With DFT-LDA, we obtain for a (101̄0)-oriented trigonal RuIr₂Co₂ surface in No. 164 (film thickness 6.9 Å) a calculated band gap of 0.00 eV.
Calculations on rhombohedral ordered Ba₀.₅Sr₀.₅MnF₆ in No. 166 with SOGGA11 yield a net moment of 0.38 μB per atom.
Calculations on a (100)-oriented orthorhombic ordered Ga₀.₅Al₀.₅As surface in No. 44 (film thickness 5.6 Å) with DFT (PBEsol) yield a density of states within about 0.2 eV of the Fermi level of 0.342 states/eV per atom.
With DFT-LDA, we obtain for the V(Si)× defect (next to 3 C) in orthorhombic Si₄C₃Ge in No. 26 (32 atoms per supercell, pure elements as reference) (remark: doubtful: it includes the strain energy of another functional's geometry) a defect formation energy of 3.76 eV.
With PET-OMat-S (machine-learned potential), we obtain for the Co(Zr)× defect (13-fold site) in rhombohedral Zr₄Co₇Ge₃Si₃ in No. 160 (34 atoms per supercell, pure elements as reference) a defect formation energy of 2.81 eV.
With r2SCAN meta-GGA, we obtain for the Si(As) defect (site 1 of 2) in triclinic In₃Ga₃P₄As₂ in No. 1 (substituted fraction x = 1/6) a lattice constant a of 4.041 Å, a lattice constant b of 8.177 Å, a lattice constant c of 9.118 Å, a mean distance from the doped site to its 4 nearest neighbours of 2.479 Å and a change in volume per atom of -0.302 %.
With r2SCAN meta-GGA, we obtain for the V(Mg)× defect (site 1 of 3) in monoclinic Mg₃CdZn₂Te₆ in No. 8 (36 atoms per supercell, pure elements as reference) a defect formation energy of 4.14 eV.
With optPBE-vdW, we obtain for a film, in (101̄0) orientation, of Nb₆CN₂ (thickness ≈ 9 Å, indices referred to the ordered cell, Ta substituted for the outermost Nb) a work function of 4.11 eV.